Task: estimate the HSE06@PBE result for a neutral O vacancy (4-fold site) in Hf3ZrO8 in I-42m (24-atom cell).
Answer: theoretical max. energy gap near E$_F$ 3.390 eV and theoretical E$_{gap}$ (HOMO-LUMO) 2.029 eV

Q: What does PBEsol give for TaW$_5$Nb$_2$C$_6$ in Pm?
A: The D(E) averaged from about 0.4 eV below to about 0.4 eV above E$_F$ is 0.376 states/eV per atom and the formation energy referenced to the R3m phases of Ta$_3$NbC$_3$ and W$_3$NbC$_3$ is 5.622 meV/atom.